DFT results

Cu3PSe4 [Pmn21] | DD-r2SCANH with spin-orbit coupling | E_g^dir − E_g (DD-r2SCANH) 0.00 eV
Cs2NiTe2 [Cmmm] | DD-r2SCANH with spin-orbit coupling | E_g^dir − E_g (DD-r2SCANH) 0.72 eV
LaAgAlTaO6 [F-43m] | DD-r2SCANH with spin-orbit coupling | E_g^dir − E_g (DD-r2SCANH) 0.45 eV
MgSnF6 [R-3] | DD-r2SCANH with spin-orbit coupling | E_g^dir − E_g (DD-r2SCANH) 0.00 eV
Cs2Cd2O3 [C2/m] | DD-r2SCANH with spin-orbit coupling | E_g^dir − E_g (DD-r2SCANH) 0.09 eV
Cd2Ga2Te5 [C2] | DD-r2SCANH with spin-orbit coupling | E_g^dir − E_g (DD-r2SCANH) 0.00 eV
spinel CdSc2Se4 | DD-r2SCANH with spin-orbit coupling | E_g^dir − E_g (DD-r2SCANH) 0.00 eV
SbAs3Se6 [P2_1/m] | DD-r2SCANH with spin-orbit coupling | E_g^dir − E_g (DD-r2SCANH) 0.13 eV
BaBeTe2 [I4/mcm] | DD-r2SCANH with spin-orbit coupling | E_g^dir − E_g (DD-r2SCANH) 0.09 eV
Zn2BeSe3 [Cc] | DD-r2SCANH with spin-orbit coupling | E_g^dir − E_g (DD-r2SCANH) 0.00 eV
Lu2HfO4S [R-3m] | DD-r2SCANH with spin-orbit coupling | E_g^dir − E_g (DD-r2SCANH) 0.00 eV
KGaO2 [Pbca] | DD-r2SCANH with spin-orbit coupling | E_g^dir − E_g (DD-r2SCANH) 0.00 eV